Simulation summary

Compound	Symmetry	Case	Functional	Remark	Pairwise interaction energy ΔE_int (positive = repulsive) [eV]
Rh4ScSn7	Amm2	far pair	SevenNet-0 (machine-learned potential)	-	0.027
Hf2Nb16C15	P1	far pair	r²SCAN+rVV10+SOC	doubtful: it includes the strain energy of another functional's geometry	0.136